Pt on Si's site with added H near the interface of SiO2 on Si0.75Ge0.25(001) strained to Si, Si0.75Ge0.25 side of interface 1, d = 3.4 Å by TASK (remark: one site in one model; one charge is only metastable; not checked against measurements) => ε(+1/0) − E_VBM, Si0.75Ge0.25 -0.15 eV, ε(-1/-2) − E_VBM, Si0.75Ge0.25 0.97 eV
germanium interstitial (Ge_i) in the vicinity of the interface between HfO2/SiO2 and Si0.75Ge0.25(001) coherently strained to silicon, 7.0 Å into the Si0.75Ge0.25 from interface 4, the lower (001) face of Si0.75Ge0.25 against SiO2, bonded to 2 Ge + 4 Si at charge +2, bonded to 3 Si at charge -2 by r2SCAN (remark: one site in one model; one charge is only metastable; the same calculation in HSE06 missed its lab check) => ε(+1/0) − E_VBM, Si0.75Ge0.25 -0.03 eV, ε(0/-1) − E_VBM, Si0.75Ge0.25 0.62 eV
In on Si's site with added H near the interface of pseudomorphic Si0.75Ge0.25 on Si(001), 3.4 Å into the Si0.75Ge0.25 from interface 1 by HSE06 (remark: one site in one model; one charge is only metastable; the passivant doesn't stay bonded at the defect; this method missed its lab check) => ε(0/-2) − E_VBM, Si0.75Ge0.25 1.20 eV